First-principles data

cubic ceric oxide (#225), fluorite structure, (001)[110] shear, other stress components relaxed by r2SCAN -> Ce-O bond length (most elongated bond of this type) under a shear strain of 17.5% 2.562 angstrom, Ce-O bond length (most elongated bond of this type) under a shear strain of 21% 2.612 angstrom